Simulation summary

α-quartz SiO2 (space group P3_221, trigonal), (N_{O} + Cu_{i}) complex, charge +2, spin 1, about C1 symmetry, nucleus: O with 2 Si at 1.64 to 1.66 Å, 2.52 Å from the atom with the most spin / DD-PBE0 on HSE06 geometries / ¹⁷O isotropic hyperfine coupling constant -13.0 MHz / b(¹⁷O) in A∥ = a + 2b -2.98 MHz / ¹⁷O quadrupolar coupling constant CQ -4.81 MHz / atomic spin population (Voronoi partitioning) 0.036 electrons
monoclinic HfO2 (space group P21/c), In on Hf's site next to a vacancy of O, charge 0, spin 1/2, on the O site with 3 Hf at a mean 2.08 Å, about C1 symmetry, nucleus: O with 2 Hf at 1.99 to 2.03 Å and 1 In at 2.21 Å, 2.21 Å from the atom with the most spin / HSE06 (remark: this charge is never the stable one) / ¹⁷O isotropic hyperfine coupling constant -38.8 MHz / b(¹⁷O) in A∥ = a + 2b -12.3 MHz / ¹⁷O quadrupolar coupling constant CQ -2.01 MHz / asymmetry parameter η 0.60 / atomic spin population (Voronoi partitioning) 0.083 electrons / PAW-sphere s spin population of the atom 0.005 electrons
alpha-Al2O3, (Si_{Al} + V_{O}) complex, charge -2, spin 1/2, about C1 symmetry, nucleus: O with 4 Al at 1.87 to 1.94 Å, 3.36 Å from the atom with the most spin / r2SCAN on HSE06 geometries (remark: in a test radical the isotropic part was over 25% off the all-electron value) / ¹⁷O isotropic hyperfine coupling constant -18.1 MHz / b(¹⁷O) in A∥ = a + 2b -2.30 MHz